Computed values

Calculations on the gas-phase dissociation HfCp(OMe) → HfCp + OCH3 with CCSD(T)//ωB97X-D3(BJ) (remark: not checked against measurements; spin-contaminated) yield a bond dissociation energy at 0 K of 5.24 eV.
With B2GP-PLYP-D3(BJ)//ωB97X-D3(BJ), we obtain for the gas-phase dissociation Ru(CO)(tBu-dad) → Ru(CO) + tBu-dad (tBu-dad: 1,4-di-tert-butyl-1,4-diazabutadiene) (remark: not checked against measurements; a ground state's spin is unsure) a bond dissociation energy at 0 K of 3.20 eV.